DFT results

According to PBE+D3, SnGe (101̄0) (P6₃mc) (7.5 Å film with H-terminated surfaces) has an ionization potential of 4.24 eV.
At the vdW-DF-cx level, zinc-blende CdS (110) (F4̄3m) (16.8 Å thick film) shows a calculated smallest direct gap of 1.263 eV. As measured, bulk CdS (zincblende, F-43m) has a band gap of 2.4 eV (300 K, direct).